{"formula": "Tl segregated at the Σ9 (221)[11̄0] symmetric tilt grain boundary in fcc Au", "case": "1 solute atom per 0.77 nm²", "xc": "DFT-r2SCAN", "remark": "not checked against measurements", "E(solute at its as-cleaved free-surface site) − E(solute on a substitutional site in bulk Au) [eV]": -1.14}